First-principles data

At the r²SCAN level, the Σ29 (520)[001] symmetric tilt grain boundary in fcc Al shows a shortest aluminum-aluminum distance of 2.51 Å.